DFT results

## AuPS2 (Pm), sheet, 2 layers
HSEsol results
remark: doubtful
ionization energy: 5.17 eV

## BeCN2, (100) surface slab, about 9 Å thick (on the ordered crystal's own axes), with Si for the outermost C
DFT (r2SCAN) results
ionization energy: 5.14 eV

## Sc2Ga3AlN6 (Cmmm, no. 65), (010) face, 19.2 Å film
TM results
ionization energy: 3.81 eV

## ordered Cd0.4Zn0.6Se (R3m, no. 160), (11-20) face, 8.2 Å film
WC results
ionization energy: 5.84 eV

## SrAgBi (F-43m, no. 216), (110) face, 10.0 Å film
DFT-PBEsol results
ionization energy: 3.78 eV

## PdTl2Cl6 (Fm-3m, no. 225), (111) face, 11.2 Å film
HSE03 results
ionization energy: 7.72 eV

## InGaSSe (P3m1, no. 156), 2D sheet, 2 layers
HISS results
remark: doubtful
ionization energy: 6.61 eV

## Cs2Zn2STe2 (C2/m, no. 12), (110) face, 4.1 Å film
DFT-PBEsol results
ionization energy: 4.23 eV

## Cs2PdH2 (Pnnm), (001) surface, 10.8 Å film
hybrid DFT (HSE06) results
ionization energy: 3.20 eV

## Ga3AlPAs3 (P3m1, no. 156), (11-20) face, 9.9 Å film
hybrid DFT (HSE06) results
ionization energy: 5.71 eV

## PbGeTeO6 (P312), (11-20) surface, 7.7 Å film
DFT-PBEsol results
ionization energy: 7.18 eV

## GaAl3P2As2 (P3m1), (11-20) surface, 7.9 Å film
DFT-PBEsol results
ionization energy: 5.57 eV